Simulation summary

* Mo2SSe3, 2D sheet, +2.25% equibiaxial in-plane strain: PBEsol lowest ω_opt(Γ) (< 0 if imaginary) 110.2 cm^-1